According to SevenNet-0 (machine-learned potential), the (001) surface of MgZrRh (Pnma) (12.2 Å film) has an E_surf of 1.7 J/m^2.